Simulation summary

ωB97M-V/SMD//B3LYP-D4 predicts that OH⁻-induced splitting of Si(OSiH3)(OH)2-OSiH3 (SiO2 model cluster) at its Si–O bond under aqueous conditions (6 further explicit waters, etchant at 1 mol/L, associative path) (remark: this method missed its lab check) has a gas-phase electronic term ΔE‡_gas of the Gibbs energy of activation at 25 °C of 52.3 kJ mol⁻¹, a ΔΔG‡_solv (continuum model, 25 °C) of 4.6 kJ mol⁻¹, a ZPE part of the Gibbs barrier (25 °C) of 0.9 kJ mol⁻¹, a ΔH‡_thermal (25 °C, excl. ZPE) of -5.1 kJ mol⁻¹ and a −TΔS‡ at 25 °C of 13.2 kJ mol⁻¹.
ωB97M-V/SMD//B3LYP-D4 predicts that water-induced rupture of the Si–Si bond in the model SiGe cluster Si(OH)3-Si(SiH3)(GeH3)2 in aqueous medium (3 further explicit waters, in pure water, associative path) (remark: this method missed its lab check) has a gas-phase electronic term ΔE‡_gas of the Gibbs energy of activation at 25 °C of 17.3 kJ mol⁻¹, a ΔΔG‡_solv (continuum model, 25 °C) of 4.7 kJ mol⁻¹, a ZPE part of the Gibbs barrier (25 °C) of 11.6 kJ mol⁻¹, a ΔH‡_thermal (25 °C, excl. ZPE) of -5.6 kJ mol⁻¹ and a −TΔS‡ at 25 °C of 55.9 kJ mol⁻¹.
ωB97M-V/SMD//B3LYP-D4 gives reaction of aqueous HF2⁻ with the B(NH2)2–NHB(NH2)2 cluster (BN model) breaking the B–N bond (3 further explicit waters, etchant at 1 mol/L, associative path) (remark: this method missed its lab check) a gas-phase electronic term ΔE‡_gas of the Gibbs energy of activation at 25 °C of 14.1 kJ mol⁻¹, a ΔΔG‡_solv (continuum model, 25 °C) of -30.2 kJ mol⁻¹, a ZPE part of the Gibbs barrier (25 °C) of 20.0 kJ mol⁻¹, a ΔH‡_thermal (25 °C, excl. ZPE) of -1.7 kJ mol⁻¹ and a −TΔS‡ at 25 °C of 56.5 kJ mol⁻¹.
ωB97M-V/SMD//B3LYP-D4 predicts that the aqueous cleavage of the Si-O bond of Si(OH)2F-OSi(OH)3 (a cluster model of SiO2) by water (1 further explicit water, in pure water, associative path) (remark: this method missed its lab check) has a gas-phase electronic term ΔE‡_gas of the Gibbs energy of activation at 25 °C of 8.6 kJ mol⁻¹, a ΔΔG‡_solv (continuum model, 25 °C) of 4.0 kJ mol⁻¹, a ZPE part of the Gibbs barrier (25 °C) of 14.9 kJ mol⁻¹, a ΔH‡_thermal (25 °C, excl. ZPE) of -10.0 kJ mol⁻¹ and a −TΔS‡ at 25 °C of 58.8 kJ mol⁻¹.
ωB97M-V/SMD//B3LYP-D4 predicts that the aqueous cleavage of the Si-O bond of Si-OH at a corner of the cage Si4O6, whose other corners bear H (a cluster model of SiO2) by HF (3 further explicit waters, etchant at 1 mol/L, associative path) (remark: this method missed its lab check) has a gas-phase electronic term ΔE‡_gas of the Gibbs energy of activation at 25 °C of -12.0 kJ mol⁻¹, a ΔΔG‡_solv (continuum model, 25 °C) of -1.2 kJ mol⁻¹, a ZPE part of the Gibbs barrier (25 °C) of 5.2 kJ mol⁻¹, a ΔH‡_thermal (25 °C, excl. ZPE) of -0.2 kJ mol⁻¹ and a −TΔS‡ at 25 °C of 53.0 kJ mol⁻¹.
ωB97M-V/SMD//B3LYP-D4 predicts that HF2⁻ attack, with NH4⁺, on the Si-Si bond of SiF2-Si in water, at an edge site of a ten-atom Si cluster capped with H that models a Si(100) surface (3 further explicit waters, etchant at 1 mol/L, its parts already together, associative path) (remark: this method missed its lab check) has a gas-phase electronic term ΔE‡_gas of the Gibbs energy of activation at 25 °C of 7.1 kJ mol⁻¹, a ΔΔG‡_solv (continuum model, 25 °C) of -11.9 kJ mol⁻¹, a ZPE part of the Gibbs barrier (25 °C) of -2.1 kJ mol⁻¹, a ΔH‡_thermal (25 °C, excl. ZPE) of 0.6 kJ mol⁻¹ and a −TΔS‡ at 25 °C of 53.9 kJ mol⁻¹.
ωB97M-V/SMD//B3LYP-D4 predicts that the oxidative attack of peracetic acid on the Ge–Sn bond of GeH2(OH)–SnH3 (a cluster mimicking GeSn) in aqueous medium (3 further explicit waters, etchant at 1 mol/L, one-step oxidation) (remark: this method missed its lab check) has a gas-phase electronic term ΔE‡_gas of the Gibbs energy of activation at 25 °C of 103.5 kJ mol⁻¹, a ΔΔG‡_solv (continuum model, 25 °C) of -29.5 kJ mol⁻¹, a ZPE part of the Gibbs barrier (25 °C) of -5.3 kJ mol⁻¹, a ΔH‡_thermal (25 °C, excl. ZPE) of 5.9 kJ mol⁻¹ and a −TΔS‡ at 25 °C of 39.7 kJ mol⁻¹.